{"formula": "alpha-Al₂O₃", "sg": "R-3c", "case": "F-Zr pair (FO–ZrAl), charge -1, spin 1/2, about C1 symmetry, nucleus: Al with 1 F at 1.73 Å and 5 O at 1.88 to 1.98 Å, 3.1 Å from the atom with the most spin", "xc": "r2SCAN on HSE06 geometries", "²⁷Al quadrupolar coupling constant [MHz]": -7.01, "net unpaired spin inside the atomic Voronoi polyhedron [electrons]": 0.042}